DFT results

When a (100)-oriented surface of Li2VAlO4 (space group Pmmn) (6.0-Å-thick slab) is calculated with GGA-PBEsol, the surface formation energy is 0.73 J/m2. We ran r2SCAN+D4 on a (100)-oriented surface of magnesia (space group P42/mnm) (11.1-Å-thick slab) (remark: doubtful: it includes the strain energy of another functional's geometry) and found that its surface formation energy is 1.08 J/m2. In the lab, MgO (periclase, Fm-3m) shows a surface energy of 1.2 J/m² (single crystal, (100) face, 298 K, cleavage). When a (100)-oriented surface of TiNbGe2Si2 (space group C2) (6.4-Å-thick slab) is calculated with GGA-PBE (remark: doubtful: it includes the strain energy of another functional's geometry), the surface formation energy is 1.65 J/m2. When a (110)-oriented surface of PtNiSi (space group F-43m) (3.9-Å-thick slab) is calculated with GGA-PBE, the surface formation energy is 1.51 J/m2. We ran PET-OMat-S (machine-learned potential) on a (001)-oriented surface of cobalt sulfoantimonide (space group P213) (8.6-Å-thick slab) and found that its surface formation energy is 0.77 J/m2. When a (001)-oriented surface of metallic lead (space group Fm-3m) (9.8-Å-thick slab) is calculated with PET-MAD-S 1.6 (machine-learned potential), the surface formation energy is 0.33 J/m2. Measurements on Pb (fcc, Fm-3m) find a mean surface energy of 0.61 J/m² (value for 0 K). When the (010) surface of CuAuTe (space group Cmcm) (17.7 Å film) is calculated with MACE-MPA-0 (machine-learned potential), the surface formation energy is 0.19 J/m2. We ran RPBE on a (11-20)-oriented surface of In3AlP4 (space group P3m1) (6.1-Å-thick slab) (remark: doubtful: it includes the strain energy of another functional's geometry) and found that its surface formation energy is 0.51 J/m2. When the (11-20) surface of CdZnAsI (space group R3m) (4.4 Å film) is calculated with GGA-PBEsol, the surface formation energy is 0.16 J/m2. We ran r2SCAN meta-GGA on a (001)-oriented surface of Pd4Se (space group P-421c) (11.3-Å-thick slab) and found that its surface formation energy is 1.27 J/m2. When a (11-20)-oriented surface of lutetium trifluoride (space group P-3m1) (5.8-Å-thick slab) is calculated with WC, the surface formation energy is 0.58 J/m2. When a (11-20)-oriented surface of ScInN2 (space group R-3m) (9.9-Å-thick slab) is calculated with GGA-PBEsol (remark: doubtful: it includes the strain energy of another functional's geometry), the surface formation energy is 2.13 J/m2. When the (0001) surface of hcp Au (space group P63/mmc) (17.1 Å film) is calculated with revPBE+D3(BJ) (remark: doubtful), the surface formation energy is 1.68 J/m2. Measurements on Au (Fm-3m) find a mean surface energy of 1.41 J/m² (at melting point, in vacuum, zero creep). When a (11-20)-oriented surface of MgCd2Te3 (space group P3m1) (4.6-Å-thick slab) is calculated with PBE+D3(BJ) (remark: doubtful: it includes the strain energy of another functional's geometry), the surface formation energy is 0.41 J/m2. We ran PW91 on the (010) surface of BaPSe3 (space group P21/c) (4.1 Å film) (remark: doubtful: it includes the strain energy of another functional's geometry) and found that its surface formation energy is 0.37 J/m2. We ran r2SCAN meta-GGA on a (010)-oriented surface of Sc2Pt3Si2 (space group Pbam) (8.7-Å-thick slab) and found that its surface formation energy is 1.95 J/m2. We ran PET-MAD-S 1.6 (machine-learned potential) on the (010) surface of Ge2SiN4 (space group P21/m) (4.5 Å film) and found that its surface formation energy is 2.57 J/m2. When a (010)-oriented surface of PtNiGeSi (space group P21/m) (7.1-Å-thick slab) is calculated with optB88-vdW (remark: doubtful: it includes the strain energy of another functional's geometry), the surface formation energy is 1.63 J/m2. We ran GGA-PBEsol on a (0001)-oriented surface of α-quartz germanium oxide (space group P3221) (9.5-Å-thick slab) and found that its surface formation energy is 0.67 J/m2. We ran PET-OMAD-S+D3(BJ) (machine-learned potential) on the (010) surface of HfSiO4 (space group Cmmm) (12.9 Å film) and found that its surface formation energy is 1.70 J/m2. We ran MACE-MPA-0 (machine-learned potential) on a (110)-oriented surface of Heusler MnCo2Si (space group Fm-3m) (7.8-Å-thick slab) and found that its surface formation energy is 1.96 J/m2. When a (11-20)-oriented surface of CuPt-ordered InGaP2 (space group R3m) (4.0-Å-thick slab) is calculated with PBEsol+D3(BJ) (remark: doubtful: it includes the strain energy of another functional's geometry), the surface formation energy is 0.84 J/m2. When a (010)-oriented surface of InAl3As4 (space group Cm) (10.2-Å-thick slab) is calculated with MACE-MPA-0 (machine-learned potential), the surface formation energy is 0.58 J/m2. When the (001) surface of LuN (space group Fm-3m) (9.5 Å film) is calculated with GGA-PBE, the surface formation energy is 1.18 J/m2.